Simulation summary

B2 AlRh, point defect Al_Rh×, rhodium-rich, 32 atoms/cell | DFT-r2SCAN | formation enthalpy: 5.23 eV